Q: What does r2SCAN give for a complex of O-site N and O-site N (N$_{\mathrm{O}}$–N$_{\mathrm{O}}$) in hafnium zirconate (HfZrO$_{4}$) [Pc, monoclinic] (polar orthorhombic phase, Hf and Zr in alternate (001) planes, charge +4, at a 4-fold site of O, C1 symmetry)?
A: The N–N bond length at the defect is 1.120 Å and the net μ$_{spin}$ is 0 μB.

Q: What does RPBE at r²SCAN's lattice give for a complex of Ga-site Al and a N interstitial (Al$_{\mathrm{Ga}}$–N$_{\mathrm{i}}$) in gallium mononitride (GaN) (charge -1, C1 symmetry)?
A: The N–N bond length at the defect is 1.488 Å and the ⟨d(Al–N)⟩ over 4 N neighbors of the defect Al is 1.902 Å.

Task: estimate the HSE06 at r²SCAN's lattice result for a N interstitial (N$_{\mathrm{i}}$) in c-boron nitride (charge -1, D2d symmetry).
Answer: N–N bond length at the defect 1.306 Å

Q: What does r²SCAN+rVV10 give for an N atom (in N2, which has no bond to the surface; bonded to N; one of 2 alike) of reacted N2O (split into N2 (with no bond to the surface) and O (on Si)) on adsorbate-free Si(100) with buckled Si-Si dimers in a p(2×2) arrangement (coverage 0.85 per nm²) (remark: other products may be lower)?
A: The d(N–N) is 1.09 Å and the z − z(top heavy atom of the adsorbate-free surface) is 2.4 Å.

Q: What does HSE06 at r²SCAN's lattice give for a N interstitial (N$_{\mathrm{i}}$) in beta-trisilicon tetranitride [P6$_{3}$/m, hexagonal] (charge +2, Cs symmetry)?
A: The N–N bond length at the defect is 1.157 Å.

Q: What does r²SCAN+rVV10 give for an N atom (in N2; bonded to N, and to Cu of the surface) of reacted N2O (split into N2 (on Cu) and O (on Cu)) on clean Cu(111) surface (coverage 1.14 per nm²) (remark: other products may be lower)?
A: The d(N–N) is 1.10 Å, the adsorbate–surface N–Cu bond length is 2.00 Å and the z − z(top heavy atom of the adsorbate-free surface) is 2.1 Å.